Crystal  Space group  System  observed  Theory  Remark  Surface energy [J/m2]
HAlO₂(001) surface  Pa-3  4.8-Å-thick slab  HAlO2 (boehmite, Cmcm): mean surface energy 0.5 J/m²  PBE  doubtful: it includes the strain energy of another functional's geometry  0.30